First-principles data

C22H18Ag4N4O8 (P-1); r2SCAN+rVV10; dE_g/dP: -32.5 meV/GPa; computed band-gap deformation potential dE_g/d ln V: 0.91 eV; computed hydrostatic deformation potential of the lowest direct gap (dE/d ln V): 0.88 eV; B: 28.1 GPa
ZrGeO4 (I41/amd); r2SCAN; dE_g/dP: 32.2 meV/GPa; computed band-gap deformation potential dE_g/d ln V: -6.75 eV; computed hydrostatic deformation potential of the lowest direct gap (dE/d ln V): -6.75 eV; B: 210 GPa [experiment: ZrGeO4 (I41/a): bulk modulus 238 GPa]